According to r²SCAN on HSE06 geometries, the point defect Au(Hf) in monoclinic hafnium(IV) oxide (P21/c, No. 14) (charge -2, spin 1/2, about C1 symmetry, nucleus: Hf with 7 O at 1.99 to 2.27 Å, 3.66 Å from the atom with the most spin) (remark: hardly checked against measurements for such a metal; the isotropic part lacks core polarization) has a ¹⁷⁷Hf Fermi contact hyperfine interaction of 8.78 MHz and a ¹⁷⁷Hf anisotropic hyperfine parameter b (A∥ = a + 2b) of 0.76 MHz.